Simulation summary

According to r²SCAN molecular dynamics, the recoil ejection of MoH from the surface of initially clean Mo(110) surface with H at a coverage of 3.6 × 10¹⁴ cm⁻² (recoil of 8.011 eV along the outward normal given to the entire MoH group with the ligands it shares with neighbours, 10 Mo–Mo and 2 H–Mo bonds to the surface, Mo 1.07 Å beneath the top atom, cell area 0.84 nm², 0 K, one trajectory, leaving fragment counted as the kicked atoms and ligands that stayed on, excluding any that detached) has a restoring (binding) force on the ejecting fragment at 143.49 fs of 0.65 eV/Å, a restoring (binding) force on the ejecting fragment at 189.5 fs of 0.12 eV/Å and a restoring (binding) force on the ejecting fragment at 242.23 fs of 0.22 eV/Å.